We ran PBE+U on Gd7Cu8Ge10 (Cmmm) and found that its formation energy is -0.6 eV per atom.

We ran PET-OMat-S (machine-learned potential) on Ni3AlAg2Cu9 (Cm) and found that its formation energy is 0.0 eV per atom.